Calculated properties

crystal; space group; case; theory; remark; result
AlTi2N; P63/mmc; Mo diffusing interstitially; r2SCAN; not checked against measurements; "barrier to migration parallel to the (001) plane 0.39 eV; highest saddle-point energy along the Mo diffusion path relative to bulk Mo 3.57 eV"
one N atom replacing one O atom in a-InGaZnO4 at a reduced density of 5.24 g/cm³; -; on a host O site, original nearest neighbours Zn (2.02 Å), Zn (2.04 Å), In (2.22 Å) and In (2.23 Å); DD-PBE0; "a learned potential made the glass; not checked against measurements, and a related check on crystals missed; one site in one model"; "ΔE for filling V_O with ½N2 (q = 0 → -1, E_F = E_CBM, negative if favorable) -0.85 eV; ΔE for filling V_O with ½N2 (q = +2 → -1, E_F = E_CBM, negative if favorable) -2.11 eV"
cleavage of adsorbed CH3NC(CH3)(O)NCH3 into a surface-bound N,N'-dimethylacetamidinate ligand and one oxygen adatom on Ru(0001); -; Me-amd: N,N'-dimethylacetamidinate; optB88-vdW//rev-vdW-DF2; the same calculation in rev-vdW-DF2 missed its lab check; activation barrier relative to the adsorbed reactant 0.38 eV
a-Al2O3 (7.2 OH/nm²); -; "reaction [C4H12NSi]* + Mo(cht)(CO)3 → [C4H12NSi]Mo(cht)(CO)2* + CO (Mo(cht)(CO)3 = tricarbonyl(cycloheptatriene)molybdenum) at a full inhibitor layer of bis(dimethylamino)dimethylsilane (bound by SiMe2(NMe2)2 + H* → SiC4H12N* + C2H7N; 1.8 per nm²), 1.11 nm² of surface per supercell"; HSE06-D3(BJ)//r²SCAN+rVV10; "not checked against measurements; a spectator ligand has slipped on or left its metal; an unconfirmed saddle; one patch of a glass that a learned potential made; the slab has a lower form"; "E_TS relative to the separated reactants 1.10 eV; activation energy E_a referenced to the adsorbed state 1.82 eV"
O vacancy near the amorphous SiO2/amorphous InGaZnO4 interface (model 2); -; 5.4 Å into the amorphous SiO2 from interface 1, total charge 0, reaction: Si-Si + a free H atom → Si• + H-Si, or a bridge of H; LC-ωPBE; "one path at one site in one model; a doubtful saddle; no saddle lies above both ends; not checked against measurements"; reverse energy barrier 1.05 eV
bare (110) face of NiAl; -; Ti atom (bonded to 4 Br, and to Ni of the surface) of intact adsorbed TiBr4, surface concentration Γ = 1.08 nm⁻²; r²SCAN+rVV10; -; "internuclear distance of the titanium-bromine bond 2.53 angstrom; interatomic distance of the Ti-Ni bond (adsorbate to substrate) 2.26 angstrom; z − z(top heavy atom of the adsorbate-free surface) 2.1 angstrom"
bare C54 TiSi2(001) surface; -; "reaction Ru(chd)(CO)3 → Ru(chd)(CO)2* + CO* (with further changes of bonds; Ru(chd)(CO)3 = tricarbonyl(1,3-cyclohexadiene)ruthenium), 1.57 nm² of surface per supercell"; optB88-vdW//r²SCAN+rVV10; "not checked against measurements; other bonds change too; the slab has a lower form"; reaction energy from the separated reactants to the adsorbed products -3.12 eV
NH3(ads) on bare monoclinic-phase ZrO2(-111); -; adsorbed as the whole molecule, 0.75 per square nanometre; r²SCAN+rVV10; -; "d_min(N_ads-Zr_surf) 2.38 angstrom; closest H···O hydrogen-bonding contact, adsorbate N-H as donor 2.20 angstrom; largest Δr(N–H) upon adsorption 0.012 angstrom"
β-Si3N4; -; O in an interstitial position neighboring H in an interstitial position, total magnetic moment 1 μB for q = -2 and 0 μB for q = -3, metastable configuration at q = -3; r2SCAN; "one charge is never the lowest (negative U); the pair isn't bound at some charges; one charge would lose its carrier to a band; such values missed their lab check"; "reorganisation energy λ for q = -2, starting at the q = -3 equilibrium geometry 1.96 eV; electron–phonon coupling strength (Huang–Rhys factor) in charge state -2, from the geometry of charge state -3 42; effective harmonic phonon energy of the q = -2 potential energy curve in the -2/-3 configuration coordinate diagram 44 meV; effective harmonic phonon energy of the q = -3 potential energy curve in the -2/-3 configuration coordinate diagram 50 meV; emission bandwidth at 0 K for hole capture by a center of charge -3 0.78 eV"
CH2CHCCH adsorbed on Al/Co-terminated CoAl(110); -; -; optB88-vdW//rev-vdW-DF2; the same calculation in rev-vdW-DF2 missed its lab check on binding energies; "harmonic free energy of adsorption at 10 Pa and 200 °C -1.41 eV; harmonic free energy of adsorption at 10 Pa and 300 °C -1.10 eV; harmonic free energy of adsorption at 10 Pa and 400 °C -0.80 eV"
YNi4Si; Cmmm; with the a axis shorter than b; PBEsol; not checked against measurements; "product of bulk resistivity and electron mean free path for current along a, with constant mean free path 14.3 ×10⁻¹⁶ Ω m²; ρ₀λ product along b (constant mean free path approximation) 9.31 ×10⁻¹⁶ Ω m²; ρ₀λ product along c (constant mean free path approximation) 10.1 ×10⁻¹⁶ Ω m²; orientation-averaged ρ₀λ figure of merit in the constant-mean-free-path approximation 10.8 ×10⁻¹⁶ Ω m²"
(101) face of alpha-cristobalite (SiO2) bearing 4.9 silicon-bonded CH3 groups per square nanometer; -; "surface C atom (bonded to 3 H, and to C of the adsorbate; 1.6 Å above the adsorbate-free surface's top heavy atom) beside reacted CO2 (turned into C2H3O2 (with CH3 from the slab, on Si)), surface concentration Γ = 0.61 nm⁻²"; r²SCAN ΔSCF on r²SCAN+rVV10 geometries; "its lab check passed, but had no case like this; other products may be lower"; E_B(C 1s) (adsorbate-free surface E_vac = 0, calibrated to one experimental line) 290.59 eV